Calculated properties

GaMgPd2 [#225]
functional: BEEF-vdW
enthalpy of formation: -0.7 eV/atom